{"compound": "La3GaHf5Se3S10", "space_group": "C2/m", "method": "r2SCAN", "V/N [A^3/atom]": 24.4}
{"compound": "Mg6CdZnO8", "space_group": "Fm-3m", "method": "HSE06", "V/N [A^3/atom]": 9.9}